DFT results

[HSE06@PBE] Zn3HgSe4 (Pm), -1% biaxial strain in the (010) plane: computed minimum direct band gap = 1.567 eV
[HSE06@PBE] triclinic H2ZnSO5 (#2), (100) in-plane biaxial strain of -2.4%: computed minimum direct band gap = 6.760 eV
[r2SCAN meta-GGA] Ba2SrZr3O9 (P4/mmm): computed minimum direct band gap = 4.027 eV
[GW (G0W0@PBEsol)] 1T-HfS2 (#164): computed minimum direct band gap = 2.696 eV